Computed values

Compound	Space group	Case	Method	Remark	Local magnetic moment of the Re defect atom along the cell's [μB]
tetragonal MoSi2	I4/mmm, No. 139	substitutional rhenium impurity at the silicon site	GGA-PBEsol	-	0.65
Ag	Fm-3m	Re on Ag's site	GGA-PBEsol	it's magnetic in only some functionals; its electronic state is unsure	0.00